When Mn2InC in #194 is calculated with DFT-r2SCAN, the ΔEf is -0.06 eV/atom.
We ran r2SCAN+rVV10 on La2PtBr2 in R-3m and found that its ΔEf is -1.73 eV/atom.